Simulation summary

Calculations on Cr2As (space group P4/nmm, tetragonal) with DFT (r2SCAN) yield a rms displacement along one axis at 298 K (Cr) of 0.089 Å and a rms displacement along one axis at 298 K (As) of 0.080 Å.

Calculations on Nd3MnAlS7 (space group P63) with DFT (r2SCAN) yield a vibrational free energy (50 K) of 37 meV/atom, a vibrational free energy (100 K) of 34 meV/atom, a vibrational free energy (200 K) of 17 meV/atom, a vibrational free energy (298 K) of -9 meV/atom, a vibrational free energy (600 K) of -133 meV/atom and a vibrational free energy (1000 K) of -356 meV/atom.